Simulation summary

compound; case; functional; remark; E_rel of the parent crystal (reference: bulk monoclinic P21/c) [meV per cation]
a free-standing (010) film of 6 cation layers cut from non-polar orthorhombic (Pbcn) ZrO2; indexed on a 5.0 × 5.6 × 5.2 Å cell, with 2 H2O taken up on each face per 26 Å² cell; LDA on r2SCAN+rVV10 geometries; not checked against measurements; 198.1
unsupported 8-cation-layer Hf0.5Zr0.5O2 (112) slab cleaved from the tetragonal P42/nmc phase; indices based on a 3.6 × 3.6 × 5.2 Å unit cell, layered Hf/Zr ordering, 1 adsorbed NH3 per face, 37 Å² surface cell; PBEsol on r2SCAN+rVV10 geometries; not checked against measurements; 106.6